Simulation summary

| Compound | Space group | System | Functional | Remark | CBM effective mass [mₑ] | experiment |
|---|---|---|---|---|---|---|
| Cs2LiGaH4F2 | C2/m | -2% uniaxial strain along [001] | DFT-PBEsol | - | 0.59 | - |
| SnSiO4 | P-3m1 | - | DFT-PBE | - | 0.43 | - |
| W3MoSe8 | Imm2 | -2.25% biaxial strain in the (010) plane, other dimensions held | PBE+D3(BJ) | doubtful | 0.41 | - |
| MgHgZnTe3 (magnesium mercury zinc telluride) | C222_1 | - | DFT-PBEsol | - | 0.08 | - |
| CdInAlO4 (cadmium indium aluminum oxide) | Imma | +4.5% biaxial strain in the (001) plane, other dimensions held | optB86b-vdW | - | 0.18 | - |
| Na3H6NbO7 | R3 | - | DFT-PBE | - | 0.61 | - |
| Ti2SnSiO8 | Pmmm | - | DFT-PBE | - | 0.80 | - |
| CdZn5SeTe5 | P3m1 | - | DFT (LDA) | - | 0.07 | - |
| PbSbS2Br | C2/m | - | r²SCAN+rVV10 | - | 0.35 | - |
| GeBi4Te7 | P-3m1 | at 4 GPa | DFT (LDA) | - | 0.11 | GeBi4Te7 (P-3m1): electron mass = 0.27 m_e (298 K, conductivity mass, strongly degenerate n-type, plasma-edge reflectivity) |
| Tl2ZnTiS4 (thallium zinc titanium sulfide) | C2/m | +4.5% shear strain between [100] and [010] | DFT-PBE | doubtful | 0.58 | - |
| In2SeS | R3m | - | PBE+D3(BJ) | - | 0.11 | - |
| GaAlO3 (gallium aluminum oxide) | Cm | - | PBE+D3(BJ) | - | 0.32 | - |
| CdMgC2S6 | R-3 | +1% biaxial strain in the (0001) plane | revTPSS | - | 0.52 | - |
| Ge5SiP6 | Cm | - | DFT (LDA) | doubtful: the gap is so narrow that the bands may be inverted | 0.27 | - |
| YSc2In2N5 (yttrium scandium indium nitride) | P1 | - | DFT-PBE | - | 0.47 | - |
| HgZnS2 | Cm | - | DFT-PBEsol | - | 0.06 | - |
| Ga2Al2PSb3 | P-4m2 | - | DFT-PBE | - | 0.17 | - |
| Na2BiSbO6 | R3 | -0.5% biaxial strain in the (0001) plane | DFT-PBE | - | 0.43 | - |
| BaPb2Sn3O9 (barium lead tin oxide) | P4/mmm | - | DFT-PBEsol | - | 0.18 | - |
| MgCdZnO3 (magnesium cadmium zinc oxide) | Cm | +0.5% biaxial strain in the (001) plane | DFT-PBEsol | - | 0.17 | - |
| Ge2HfZrO6 | R3m | at 6 GPa | rev-vdW-DF2 | - | 0.67 | - |
| Sn2ScTaO6 (tin scandium tantalum oxide) | P4/mmm | - | DFT-PBE | - | 0.25 | - |
| LaCuNCl | R3m | - | DFT-PBE | doubtful | 0.82 | - |
| Ga2Al3P2As3 | Imm2 | - | DFT-PBEsol | - | 0.20 | - |
| WMoO6 (tungsten molybdenum oxide) | P2_1 | - | DFT-PBEsol | doubtful | 0.47 | - |
| Cs2PbSnI6 (cesium lead tin iodide) | P4/m | at 2 GPa | DFT (LDA) | doubtful: the gap is so narrow that the bands may be inverted | 0.07 | - |
| HfTi3O8 (hafnium titanium oxide) | C2/m | +0.75% shear strain between [100] and [010] | optB88-vdW | doubtful | 0.94 | - |
| jadeite (NaAlSi2O6) | C2/c | +1.5% biaxial strain in the (001) plane | PBE+D3(BJ) | - | 0.44 | - |
| SrAl2TiO6 (strontium aluminum titanium oxide) | R32 | at 7.5 GPa | rSCAN | doubtful | 3.05 | - |
| Al4AsSb3 | P-4m2 | - | DFT (LDA) | - | 0.09 | - |
| HgZn5Se6 | Pm | +2% biaxial strain in the (001) plane, other dimensions held | DFT-PBEsol | - | 0.05 | - |